Computed values

Q: What does DD-PBE0 on HSE06 geometries give for $\mathrm{S_{C}}$–$\mathrm{C_{i}}$ in diamond (C) (charge +1, spin 1/2, about C1 symmetry, nucleus: C with 3 C at 1.33 to 1.44 Å, part of the defect and with the most spin)?
A: The ¹³C Fermi contact term a is 80.1 MHz, the b(¹³C) (where A∥ = a + 2b) is 78.0 MHz and the Voronoi spin population of the atom is 0.645 electrons.

Q: What does DD-PBE0 on HSE06 geometries give for Cl substituting for C adjacent to vanadium substituting for Si in 4H-CSi (4H polytype, charge -1, spin 3/2, on the hexagonal site of C and the hexagonal site of Si, about Cs symmetry, nucleus: C with 4 Si at 1.87 to 1.91 Å, 4.53 Å from the atom with the most spin, mean of 3 alike)?
A: The ¹³C Fermi contact term a is 6.34 MHz, the b(¹³C) (where A∥ = a + 2b) is 0.59 MHz and the Voronoi spin population of the atom is 0.015 electrons.